{"compound": "InIr2Te3", "space_group": "P-3m1", "method": "r2SCAN+rVV10", "tellurium 5s band centre (filled states only, Fermi level at zero) [eV]": -11.52, "Te 5p PDOS per atom integrated over occupied states": 4.0, "tellurium 5p band centre (filled states only, Fermi level at zero) [eV]": -3.41}
{"compound": "NiMnNp2S5", "space_group": "Cmc2_1", "method": "r2SCAN", "neptunium 5f band centre (filled states only, Fermi level at zero) [eV]": -0.80, "S 3p PDOS per atom integrated over occupied states": 4.6, "sulfur 3p band centre (filled states only, Fermi level at zero) [eV]": -3.67}
{"compound": "Na2Cu2PuTe4", "space_group": "C2/m", "method": "r2SCAN+rVV10", "tellurium 5s band centre (filled states only, Fermi level at zero) [eV]": -10.99, "Te 5p PDOS per atom integrated over occupied states": 4.6, "tellurium 5p band centre (filled states only, Fermi level at zero) [eV]": -2.54}
{"compound": "HgSnAs2", "space_group": "I-42d", "method": "r2SCAN+rVV10", "arsenic 4s band centre (filled states only, Fermi level at zero) [eV]": -11.12, "As 4p PDOS per atom integrated over occupied states": 3.9, "arsenic 4p band centre (filled states only, Fermi level at zero) [eV]": -3.07}
{"compound": "TiInBi", "space_group": "Ima2", "method": "r2SCAN", "bismuth 6s band centre (filled states only, Fermi level at zero) [eV]": -10.95, "Bi 6p PDOS per atom integrated over occupied states": 3.3, "bismuth 6p band centre (filled states only, Fermi level at zero) [eV]": -2.82}
{"compound": "Cs2In2Cl5", "space_group": "Imma", "method": "r2SCAN+rVV10", "chlorine 3p band centre (filled states only, Fermi level at zero) [eV]": -4.63}
{"compound": "ScTiTe4", "space_group": "P2/m", "method": "r2SCAN+rVV10", "tellurium 5p band centre (filled states only, Fermi level at zero) [eV]": -2.15}
{"compound": "Tl2Cr2GeTe6", "space_group": "C2/m", "method": "r2SCAN+rVV10", "germanium 4s band centre (filled states only, Fermi level at zero) [eV]": -7.81, "Ge 4p PDOS per atom integrated over occupied states": 2.3, "Te 5s PDOS per atom integrated over occupied states": 1.8, "tellurium 5s band centre (filled states only, Fermi level at zero) [eV]": -11.04, "Te 5p PDOS per atom integrated over occupied states": 4.3, "tellurium 5p band centre (filled states only, Fermi level at zero) [eV]": -2.50}
{"compound": "Ba2AgPuS5", "space_group": "Cmc2_1", "method": "r2SCAN+rVV10", "plutonium 5f band centre (filled states only, Fermi level at zero) [eV]": -1.32, "S 3p PDOS per atom integrated over occupied states": 4.9, "sulfur 3p band centre (filled states only, Fermi level at zero) [eV]": -1.89}
{"compound": "AlTa2Te4", "space_group": "P21/c", "method": "r2SCAN+rVV10", "tellurium 5p band centre (filled states only, Fermi level at zero) [eV]": -3.01}
{"compound": "Ag2BiS3", "space_group": "P-1", "method": "r2SCAN", "sulfur 3p band centre (filled states only, Fermi level at zero) [eV]": -3.04}
{"compound": "EuNi5P3", "space_group": "Cmcm", "method": "r2SCAN", "phosphorus 3p band centre (filled states only, Fermi level at zero) [eV]": -5.16}
{"compound": "La6BiSb2Se3", "space_group": "C2/m", "method": "r2SCAN+rVV10", "bismuth 6p band centre (filled states only, Fermi level at zero) [eV]": -2.24, "Sb 5s PDOS per atom integrated over occupied states": 1.5, "antimony 5s band centre (filled states only, Fermi level at zero) [eV]": -9.21, "Sb 5p PDOS per atom integrated over occupied states": 3.7, "antimony 5p band centre (filled states only, Fermi level at zero) [eV]": -2.38, "Se 4p PDOS per atom integrated over occupied states": 4.5}
{"compound": "YbZn2As2", "space_group": "P-3m1", "method": "r2SCAN", "arsenic 4s band centre (filled states only, Fermi level at zero) [eV]": -12.08, "As 4p PDOS per atom integrated over occupied states": 4.4, "arsenic 4p band centre (filled states only, Fermi level at zero) [eV]": -3.84}
{"compound": "Y6BiTe5", "space_group": "C2/m", "method": "r2SCAN+rVV10", "tellurium 5s band centre (filled states only, Fermi level at zero) [eV]": -12.99, "Te 5p PDOS per atom integrated over occupied states": 4.5, "tellurium 5p band centre (filled states only, Fermi level at zero) [eV]": -4.69}
{"compound": "ZnIn5S8", "space_group": "F-43m", "method": "r2SCAN", "sulfur 3p band centre (filled states only, Fermi level at zero) [eV]": -4.56}
{"compound": "AgMgSn2Se4", "space_group": "P2/m", "method": "r2SCAN", "selenium 4p band centre (filled states only, Fermi level at zero) [eV]": -3.31}
{"compound": "Eu11Zn6As12", "space_group": "C2/m", "method": "r2SCAN+rVV10", "arsenic 4s band centre (filled states only, Fermi level at zero) [eV]": -11.18, "As 4p PDOS per atom integrated over occupied states": 3.9, "arsenic 4p band centre (filled states only, Fermi level at zero) [eV]": -2.97}
{"compound": "CsUZrTe5", "space_group": "Pmma", "method": "r2SCAN+rVV10", "zirconium 4d band centre (filled states only, Fermi level at zero) [eV]": -2.54, "Te 5s PDOS per atom integrated over occupied states": 1.8, "tellurium 5s band centre (filled states only, Fermi level at zero) [eV]": -10.82, "Te 5p PDOS per atom integrated over occupied states": 4.4, "tellurium 5p band centre (filled states only, Fermi level at zero) [eV]": -2.35}
{"compound": "U2IrC2", "space_group": "I4/mmm", "method": "r2SCAN", "carbon 2p band centre (filled states only, Fermi level at zero) [eV]": -2.93}
{"compound": "Sn4SbP2", "space_group": "R-3m", "method": "r2SCAN+rVV10", "antimony 5p band centre (filled states only, Fermi level at zero) [eV]": -3.03, "P 3p PDOS per atom integrated over occupied states": 3.7, "phosphorus 3p band centre (filled states only, Fermi level at zero) [eV]": -3.51}
{"compound": "Sn6As2Te3Se", "space_group": "C2/m", "method": "r2SCAN+rVV10", "selenium 4p band centre (filled states only, Fermi level at zero) [eV]": -3.44}
{"compound": "La2Y2S3", "space_group": "C2/m", "method": "r2SCAN+rVV10", "sulfur 3p band centre (filled states only, Fermi level at zero) [eV]": -4.97}
{"compound": "AgSnTeSe", "space_group": "R-3m", "method": "r2SCAN+rVV10", "tellurium 5s band centre (filled states only, Fermi level at zero) [eV]": -11.06, "Te 5p PDOS per atom integrated over occupied states": 4.2, "tellurium 5p band centre (filled states only, Fermi level at zero) [eV]": -2.52, "Se 4p PDOS per atom integrated over occupied states": 4.7, "selenium 4p band centre (filled states only, Fermi level at zero) [eV]": -3.31}
{"compound": "Rb3NpV2Se6", "space_group": "C2/m", "method": "r2SCAN+rVV10", "vanadium 3d band centre (filled states only, Fermi level at zero) [eV]": -1.34, "Se 4p PDOS per atom integrated over occupied states": 4.8, "selenium 4p band centre (filled states only, Fermi level at zero) [eV]": -2.62}
{"compound": "Cs2Yb2SbP", "space_group": "P4mm", "method": "r2SCAN+rVV10", "antimony 5s band centre (filled states only, Fermi level at zero) [eV]": -9.33, "Sb 5p PDOS per atom integrated over occupied states": 4.2, "antimony 5p band centre (filled states only, Fermi level at zero) [eV]": -2.49, "P 3p PDOS per atom integrated over occupied states": 4.2, "phosphorus 3p band centre (filled states only, Fermi level at zero) [eV]": -2.75}
{"compound": "Y6Ge2SiSe3", "space_group": "C2/m", "method": "r2SCAN+rVV10", "silicon 3p band centre (filled states only, Fermi level at zero) [eV]": -1.36, "Se 4p PDOS per atom integrated over occupied states": 4.7, "selenium 4p band centre (filled states only, Fermi level at zero) [eV]": -4.04}
{"compound": "ZrAlSb2", "space_group": "Amm2", "method": "r2SCAN", "antimony 5p band centre (filled states only, Fermi level at zero) [eV]": -2.89}
{"compound": "LaFeCoC2", "space_group": "I-4m2", "method": "r2SCAN", "cobalt 3d band centre (filled states only, Fermi level at zero) [eV]": -2.70, "C 2p PDOS per atom integrated over occupied states": 3.2, "carbon 2p band centre (filled states only, Fermi level at zero) [eV]": -4.56}
{"compound": "La2ZnSb4", "space_group": "P-4m2", "method": "r2SCAN+rVV10", "antimony 5s band centre (filled states only, Fermi level at zero) [eV]": -9.05, "Sb 5p PDOS per atom integrated over occupied states": 3.6, "antimony 5p band centre (filled states only, Fermi level at zero) [eV]": -2.30}
{"compound": "YScMn2Ge2C", "space_group": "Cm", "method": "r2SCAN", "germanium 4s band centre (filled states only, Fermi level at zero) [eV]": -9.33, "Ge 4p PDOS per atom integrated over occupied states": 3.2, "germanium 4p band centre (filled states only, Fermi level at zero) [eV]": -3.29, "C 2p PDOS per atom integrated over occupied states": 3.4, "carbon 2p band centre (filled states only, Fermi level at zero) [eV]": -3.47}
{"compound": "La4ZrAs5", "space_group": "I4", "method": "r2SCAN+rVV10", "arsenic 4s band centre (filled states only, Fermi level at zero) [eV]": -10.45, "As 4p PDOS per atom integrated over occupied states": 3.8, "arsenic 4p band centre (filled states only, Fermi level at zero) [eV]": -2.51}